According to HSE06 hybrid DFT, 21R-SiC has a formation energy of -0.3 eV per atom. As measured, SiC (phase not stated) has a formation enthalpy of -65.3 kJ/mol (298 K).